| formula | symmetry | system | theory | optical absorption of the free-standing film at λ = 589 nm [%] | optical absorption of the free-standing film at λ = 193 nm [%] |
|---|---|---|---|---|---|
| rock-salt KBr | Fm-3m | (001) surface, 9.8 Å film | PBEsol | 0.000 | 8.355 |
| HfSSe | P21/m, No. 11 | two-dimensional crystal, number of layers: 1 | r²SCAN+D3(BJ) | 4.880 | 15.04 |
| SiN2 | Pa-3 | (001) surface, 4.4 Å film | HSE06 | 0.000 | 3.465 |
| Ga3NP2 | I-4m2 | (100) surface, 7.3 Å film | HSEsol | 1.107 | 22.66 |